First-principles data

Task: estimate the HSE06 with spin–orbit coupling result for holes in the valence band of Ag2ZnGeTe4 (I-4, #82).
Answer: maximum power factor per unit relaxation time (PF/τ) for Seebeck magnitudes ≥ 100 μV/K at 300 K 4.6 ×10¹⁰ W/(m K² s)

Task: estimate the r²SCAN with spin–orbit coupling result for barium yttrium gallium telluride (Ba2YGaTe5) (Cmc21, #36) (remark: The undoped crystal's own electrons and holes change the coefficient by 10 μV/K or more up to 10¹⁸ per cm³ at 600 K and up to 10¹⁹ at 900 K, and the second set's often at heavier doping and lower temperature too. Those values, of which some even have their sign reversed, hang on the gap, and on giving electrons and holes the same relaxation time. r2SCAN usually makes a gap too narrow. HSE06 gives these bands a gap of 0.82 eV).
Answer: thermopower of the undoped material at 300 K assuming DOS-proportional scattering -570 μV K⁻¹, thermopower of the undoped material at 600 K assuming DOS-proportional scattering -342 μV K⁻¹ and thermopower of the undoped material at 900 K assuming DOS-proportional scattering -262 μV K⁻¹

Task: estimate the r2SCAN result for calcium zirconium tin oxide (Ca2ZrSnO6) (R3, #146).
Answer: stiffness coefficient c15 -1.5 GPa

Task: estimate the r2SCAN result for Ba6SrZr(BO3)6 (R-3, #148) (T = 600 K).
Answer: phonon frequency below which 50% of the heat is carried for a grain size of 100 nm 43 cm-1 and phonon frequency below which 90% of the heat is carried for a grain size of 100 nm 153 cm-1